First-principles data

The (100) surface of ullmannite-type PdSbS in P213 was studied in r2SCAN+rVV10, where its vacuum work function equals 4.97 eV. The (105) facet of Sc5Sb4Se in #71 was studied in r2SCAN+rVV10, where its vacuum work function equals 3.99 eV. The (203) facet of V-Mo-Mn compound V4MoMn in #123 was studied in DFT (r2SCAN), where its vacuum work function equals 4.00 eV. Within DFT (r2SCAN), the (10-10) facet of rubidium iridium nitride (Rb2IrN2) in #164 is found to have a vacuum work function of 1.67 eV. The (100) surface of LaRhGa4 in Cmcm was studied in DFT (r2SCAN), where its vacuum work function equals 4.01 eV. Within DFT (r2SCAN), the (01-12) surface of In3Te2 in R-3m is found to have a vacuum work function of 4.27 eV. Within DFT (r2SCAN), the (110) surface of Dy5AuTl4 in P4/mmm is found to have a vacuum work function of 3.57 eV. The (001) surface of Sc3AuO in Imma was studied in DFT (r2SCAN), where its vacuum work function equals 2.85 eV. Within r2SCAN+rVV10, the (001) facet of Sc5GeTe5 in #12 is found to have a vacuum work function of 4.50 eV. The (10-13) facet of hafnium tantalum boride (Hf2TaB6) in #191 was studied in DFT (r2SCAN), where its vacuum work function equals 4.35 eV. Within DFT (r2SCAN), the (001) facet of gamma-TiCu in #129 is found to have a vacuum work function of 4.50 eV. Within r2SCAN+rVV10, the (112) facet of zirconium manganese silicide (ZrMnSi) in #62 is found to have a vacuum work function of 4.21 eV. The (011) surface of Mg4NiIn in Immm (no spin) was studied in DFT (r2SCAN), where its vacuum work function equals 3.75 eV. The (131) facet of manganese iron boride (MnFeB3) in #63 was studied in DFT (r2SCAN), where its vacuum work function equals 4.88 eV. Within DFT (r2SCAN), the (211) facet of Ta-Ir compound Ta4Ir5 in #139 is found to have a vacuum work function of 4.28 eV. The (111) facet of hafnium silicide (Hf3Si2) in #127 was studied in r2SCAN+rVV10, where its vacuum work function equals 4.26 eV.